Task: estimate the TASK result for CuScSe2 [R-3m, #166].
Answer: CBM effective mass 0.93 m₀